Calculated properties

compound  case  method  remark  result
Langmuir–Hinshelwood step CH$_{3}$OH* + Cl* → CH$_{3}$O* + HCl* on the (110) surface of Mo precovered with 5.3 Cl per nm²  surface cell area 1.12 nm²  harmonic transition-state theory on rev-vdW-DF2  this method missed its lab check on clean surfaces' barriers; an adsorbed state may be short-lived; the layer rearranges into a higher form than its reference, and a lower one may exist  log10 of the reverse rate constant in s⁻¹ at 300 °C, per site at unit coverages 11.9
Al(acac)(CH$_{3}$)$_{2}$ → Al(acac)(CH$_{3}$) + CH$_{3}$, all adsorbed on Rh(100)  acac: acetylacetonate  harmonic transition-state theory on RPBE//rev-vdW-DF2  -  log10 of the reverse rate constant in s⁻¹ at 300 °C, per site at unit coverages 3.7; log10 of the reaction probability per incident gas molecule at 300 °C -12.1
SiF2I2(ads) → SiFI2(ads) + F(ads) on HfSi(210) (Si termination, b < c < a setting)  -  harmonic transition-state theory on RPBE//rev-vdW-DF2  it probably has a faster way to split  log10 of the reverse rate constant in s⁻¹ at 300 °C, per site at unit coverages -2.8; log10 of the reaction probability per incident gas molecule at 300 °C -4.6
SiH$_{2}$Cl$_{2}$* → SiHCl$_{2}$* + H* over Si-terminated NbSi$_{2}$(10$\bar{1}$2) in the presence of 7.8 CH$_{3}$ per nm²  surface cell area 1.53 nm²  harmonic transition-state theory on r²SCAN+rVV10//rev-vdW-DF2  the same calculation in rev-vdW-DF2 missed its lab check on clean surfaces' barriers; the surface itself rearranges; the layer rearranges into a higher form than its reference, and a lower one may exist; may include a further rebuilding of the surface; the barrier may be far too high, as the top wasn't joined to the reactant; no saddle, as the path falls straight to the products  log10 of the reverse rate constant in s⁻¹ at 300 °C, per site at unit coverages 2.7
bond scission step SiH$_{2}$I$_{2}$* → SiHI$_{2}$* + H* on the Co/Si-terminated (100) facet of CoSi at an initial coverage of 5.1 I* per nm²  surface cell area 1.17 nm²  harmonic transition-state theory on rev-vdW-DF2  this method missed its lab check on clean surfaces' barriers; the layer rearranges into a higher form than its reference, and a lower one may exist; the search may have missed a lower arrangement of the layer  log10 of the reverse rate constant in s⁻¹ at 300 °C, per site at unit coverages 11.4
the reaction Si3H8* → SiH3SiH2* + SiH3* on Ni/Si-terminated NiSi(010) (axes b < a < c)  -  harmonic transition-state theory on optB88-vdW//rev-vdW-DF2  the same calculation in rev-vdW-DF2 missed its lab check on barriers; a pose with a barely broken bond is lower  log10 of the reverse rate constant in s⁻¹ at 300 °C, per site at unit coverages -1.6
the reaction Cu(dmap)* → Cu(CH3N(CH2)CH2CH(CH3)O)* + H* on Al/Cu-terminated θ-CuAl2(101)  dmap: 1-dimethylamino-2-propoxide  harmonic transition-state theory on r²SCAN+rVV10//rev-vdW-DF2  the same calculation in rev-vdW-DF2 missed its lab check on barriers; the surface itself rearranges  log10 of the reverse rate constant in s⁻¹ at 300 °C, per site at unit coverages -0.3
SiH$_{2}$Cl$_{2}$* → SiHCl$_{2}$* + H* elementary reaction on Si-terminated IrSi ((011) facet, axes b < a < c) with an Si precoverage of 7.6 per nm²  surface cell area 1.57 nm²  harmonic transition-state theory on rev-vdW-DF2  this method missed its lab check on clean surfaces' barriers; a pose with a barely broken bond is lower; an adsorbed state may be short-lived  log10 of the reverse rate constant in s⁻¹ at 300 °C, per site at unit coverages 3.0
dissociation of adsorbed Br$_{2}$ to 2 adsorbed Br atoms on the Si termination of tetragonal WSi$_{2}$(112)  -  harmonic transition-state theory on rev-vdW-DF2  this method missed its lab check on barriers; no saddle, as the path falls straight to the products; a reactant or product has no intact minimum  log10 of the reverse rate constant in s⁻¹ at 300 °C, per site at unit coverages -11.7
reaction Ru(dmbd)* → Ru(CH3C(CH)C(CH2)CH3)* + H* on Ru/Si-terminated CsCl-type RuSi(110) precovered with 14.4 Si per nm²  0.97 nm² cell, dmbd: 2,3-dimethylbutadiene  harmonic transition-state theory on RPBE//rev-vdW-DF2  the surface itself rearranges; an adsorbed state may be short-lived; the barrier may be too high, as the path starts above the reactants' lowest state; the layer rearranges into a higher form than its reference, and a lower one may exist; the barrier may be too low, as DFT didn't follow the whole path  log10 of the reverse rate constant in s⁻¹ at 300 °C, per site at unit coverages -0.2
Si$_{3}$H$_{8}$_ads + F_ads → SiH$_{3}$SiH$_{2}$SiH$_{2}$_ads + HF_ads on mixed Si/Ti-terminated C54-TiSi$_{2}$(131) (a < b < c)  -  harmonic transition-state theory on optB88-vdW//rev-vdW-DF2  the same calculation in rev-vdW-DF2 missed its lab check on barriers; a bond is so stretched that an adsorbate may be little more than its pieces; only an estimate, as no saddle converged; further bonds break past the saddle  log10 of the reverse rate constant in s⁻¹ at 300 °C, per site at unit coverages 3.1
AlH(CH$_{3}$)$_{2}$* → AlH(CH$_{3}$)* + CH$_{3}$* on F-precovered, Al-terminated Al$_{3}$Ti(110) (15.0 F/nm²)  surface cell area 1.4 nm²  harmonic transition-state theory on optB88-vdW//rev-vdW-DF2  the same calculation in rev-vdW-DF2 missed its lab check on clean surfaces' barriers; the surface itself rearranges; the layer rearranges into a lower form than its reference; the layer has a lower arrangement that the search missed; the barrier may be too high, as the path starts above the reactants' lowest state; the saddle has no imaginary mode on a rigid slab; the layer rearranges into a higher form than its reference, and a lower one may exist; may include a further rebuilding of the surface; the saddle is mainly another motion than the bond's breaking  log10 of the reverse rate constant in s⁻¹ at 300 °C, per site at unit coverages -14.6
reaction Ir(EtCp)(cod)* → Ir(cyclo[CCH2CH2CHCHCH2CH2CH])(EtCp)* + H* on Ir(111)  cod: 1,5-cyclooctadiene  harmonic transition-state theory on rev-vdW-DF2  this method missed its lab check on barriers; an adsorbate's ring lies on the surface, and has nearly left its metal  log10 of the reverse rate constant in s⁻¹ at 300 °C, per site at unit coverages -12.4
reaction Al(C2H5)(Cp)* → Al(C2H5)* + (Cp)* on Al-terminated NiAl(100)  -  harmonic transition-state theory on r²SCAN+rVV10//rev-vdW-DF2  the same calculation in rev-vdW-DF2 missed its lab check on barriers  log10 of the reverse rate constant in s⁻¹ at 300 °C, per site at unit coverages -1.1
Si$_{2}$H$_{6}$* + Cl* → SiH$_{3}$SiH$_{2}$* + HCl* at the Si-terminated (10$\bar{1}$2) facet of TaSi$_{2}$ with 9.2 Cl per nm² already preadsorbed  surface cell area 1.53 nm²  harmonic transition-state theory on rev-vdW-DF2  this method missed its lab check on clean surfaces' barriers; the surface itself rearranges; the layer rearranges into a higher form than its reference, and a lower one may exist; the layer has a lower arrangement that the search missed; the barrier may be too high, as the path starts above the reactants' lowest state; may include a further rebuilding of the surface; the layer is metastable  log10 of the reverse rate constant in s⁻¹ at 300 °C, per site at unit coverages -6.2
the reaction W(CO)5* → W(CO)4* + CO* on W(110)  -  harmonic transition-state theory on r²SCAN+rVV10//rev-vdW-DF2  the same calculation in rev-vdW-DF2 missed its lab check on barriers; a ligand is bound by another atom than usual; the barrier may be too low, as DFT didn't follow the whole path  log10 of the reverse rate constant in s⁻¹ at 300 °C, per site at unit coverages 4.7
reaction Hf(NH3)CpCl3* → HfCpCl3* + NH3* on Hf/N-terminated HfN(100)  -  harmonic transition-state theory on rev-vdW-DF2  this method missed its lab check on barriers; the barrier may be far too high, as the path may not begin at the reactant's lowest pose  log10 of the reverse rate constant in s⁻¹ at 300 °C, per site at unit coverages 3.5
the reaction AlH2(Cp)* → AlH2* + (Cp)* on Al/Ru-terminated RuAl(110)  -  harmonic transition-state theory on r²SCAN+rVV10//rev-vdW-DF2  the same calculation in rev-vdW-DF2 missed its lab check on barriers; only an estimate, as no saddle converged; the slab's lower magnetic state isn't used; further bonds break past the saddle  log10 of the reverse rate constant in s⁻¹ at 300 °C, per site at unit coverages 8.0; log10 of the reaction probability per incident gas molecule at 300 °C 0.0
reaction SiCl* → Cl* + Si* on Ni-terminated δ-Ni2Si(100) (axes b < a < c) precovered with 15.3 Si per nm²  surface cell area 1.05 nm²  harmonic transition-state theory on rev-vdW-DF2  this method missed its lab check on clean surfaces' barriers; the barrier may be too high, as the path starts above the reactants' lowest state  log10 of the reverse rate constant in s⁻¹ at 300 °C, per site at unit coverages 5.6
Ta(CH$_{3}$OH)(CH$_{3}$O)$_{4}$(NH$_{2}$)* dissociation into Ta(CH$_{3}$O)$_{4}$(NH$_{2}$)* + CH$_{3}$OH* on the nitrogen-terminated (10$\bar{1}$1) surface of ε-TaN  -  harmonic transition-state theory on optB88-vdW//rev-vdW-DF2  the same calculation in rev-vdW-DF2 missed its lab check on barriers; a bond is so stretched that an adsorbate may be little more than its pieces  log10 of the reverse rate constant in s⁻¹ at 300 °C, per site at unit coverages -2.3
reaction SiH2Cl2* → SiHCl2* + H* on Si-terminated PtSi(011) (axes b < a < c) precovered with 3.8 CH2CHCH2 per nm²  surface cell area 1.58 nm²  harmonic transition-state theory on RPBE//rev-vdW-DF2  -  log10 of the reverse rate constant in s⁻¹ at 300 °C, per site at unit coverages -3.8; log10 of the reactive sticking probability at 300 °C, assuming no blocking by the layer -18.3
the reaction Pt(CH3)2(cod)* → Pt(CH2)(CH3)(cod)* + H* on Pt(111)  cod: 1,5-cyclooctadiene  harmonic transition-state theory on rev-vdW-DF2  this method missed its lab check on barriers; an adsorbate's ring lies on the surface, and has nearly left its metal; it probably has a faster way to split  log10 of the reverse rate constant in s⁻¹ at 300 °C, per site at unit coverages 5.4
the reaction SiI2CH2CHCH2* → SiICH2CHCH2* + I* on Co/Si-terminated CoSi2(110)  -  harmonic transition-state theory on rev-vdW-DF2  this method missed its lab check on barriers; the surface itself rearranges  log10 of the reverse rate constant in s⁻¹ at 300 °C, per site at unit coverages 10.5
dissociation of adsorbed CH$_{3}$CH(CH$_{3}$)CH$_{3}$ into CH$_{3}$CH(CH$_{2}$)CH$_{3}$* and H* on Al-terminated ZrAl$_{3}$(110) (D0₂₃ structure)  -  harmonic transition-state theory on RPBE//rev-vdW-DF2  -  log10 of the reverse rate constant in s⁻¹ at 300 °C, per site at unit coverages 2.6; log10 of the reaction probability per incident gas molecule at 300 °C -17.1
reaction Al(CH3)3* → Al(CH3)2* + CH3* on Al/Sc-terminated Al3Sc(111) precovered with 2.5 Me-amd per nm²  2.03 nm² cell, Me-amd: N,N'-dimethylacetamidinate  harmonic transition-state theory on r²SCAN+rVV10//rev-vdW-DF2  the same calculation in rev-vdW-DF2 missed its lab check on clean surfaces' barriers; the barrier may be too high, as the path starts above the reactants' lowest state; the surface itself rearranges; the layer rearranges into a higher form than its reference, and a lower one may exist  log10 of the reverse rate constant in s⁻¹ at 300 °C, per site at unit coverages 1.3; log10 of the reactive sticking probability at 300 °C, assuming no blocking by the layer -4.3
reaction Si3H8* → SiH3SiH2* + SiH3* on Si-terminated MnP-type RhSi(011) (axes b < a < c) precovered with 4.4 PF3 per nm²  surface cell area 1.58 nm²  harmonic transition-state theory on rev-vdW-DF2  this method missed its lab check on clean surfaces' barriers; an adsorbed state may be short-lived; only an estimate, as no saddle converged  log10 of the reverse rate constant in s⁻¹ at 300 °C, per site at unit coverages 4.6
SiH$_{2}$(ads) → SiH(ads) + H(ads) on Si-terminated tetragonal MoSi$_{2}$(112)  -  harmonic transition-state theory on RPBE//rev-vdW-DF2  the surface itself rearranges  log10 of the reverse rate constant in s⁻¹ at 300 °C, per site at unit coverages 5.3
reaction H2* → 2 H* on Ru(10-15) precovered with 1.2 cymene per nm²  1.69 nm² cell, cymene: p-cymene  harmonic transition-state theory on optB88-vdW//rev-vdW-DF2  the same calculation in rev-vdW-DF2 missed its lab check on clean surfaces' barriers  log10 of the reverse rate constant in s⁻¹ at 300 °C, per site at unit coverages 4.3; log10 of the reactive sticking probability at 300 °C, assuming no blocking by the layer 0.0
the reaction Ti(N(CH3)2)3(Cp)* → Ti(cyclo[CCHCHCHCH])(N(CH3)2)3* + H* on Si-terminated TiSi(210) (axes b < c < a)  -  harmonic transition-state theory on RPBE//rev-vdW-DF2  an adsorbate's ring lies on the surface, and has nearly left its metal; the barrier may be too low, as DFT didn't follow the whole path  log10 of the reverse rate constant in s⁻¹ at 300 °C, per site at unit coverages 2.1
reaction Sc(Me-amd)Cp2* → ScCp2* + Me-amd* on Sc/Si-terminated ScSi(010) (axes c < a < b)  Me-amd: N,N'-dimethylacetamidinate  harmonic transition-state theory on r²SCAN+rVV10//rev-vdW-DF2  the same calculation in rev-vdW-DF2 missed its lab check on barriers  log10 of the reverse rate constant in s⁻¹ at 300 °C, per site at unit coverages 2.5; log10 of the reaction probability per incident gas molecule at 300 °C 0.0
reaction AlCpI2* → AlI2* + (Cp)* on Al/Rh-terminated RhAl(110)  -  harmonic transition-state theory on RPBE//rev-vdW-DF2  a pose with a barely broken bond is lower; the barrier may be far too high, as the path may not begin at the reactant's lowest pose; only an estimate, as no saddle converged  log10 of the reverse rate constant in s⁻¹ at 300 °C, per site at unit coverages 5.4
bond scission of adsorbed O$_{3}$ that gives O$_{2}$* and O* on nickel (111)  -  harmonic transition-state theory on optB88-vdW//rev-vdW-DF2  the same calculation in rev-vdW-DF2 missed its lab check on barriers; it probably has a faster way to split; no saddle, as the path falls straight to the products; further bonds break past the saddle  log10 of the reverse rate constant in s⁻¹ at 300 °C, per site at unit coverages -8.7